Computed values

| Compound | Symmetry | Case | Method | Result |
|---|---|---|---|---|
| PaTaO5 | C2/c | - | r²SCAN | magnetization M 0.00 Bohr magnetons per atom |
| PtTe7Se32 | P1 | - | HSE06 | theoretical E_g 0.78 eV |
| Co3Ru | Pm-3m | (111) surface plane | r²SCAN | ΔE_H2O* (r2SCAN) -0.54 eV; ΔE_NH3* (r2SCAN) -1.03 eV; r2SCAN adsorption energy difference (H2O minus NH3) 0.492 eV |
| Mo2RuB2 | P4/mnc | - | r²SCAN | bulk modulus B_0 332 GPa |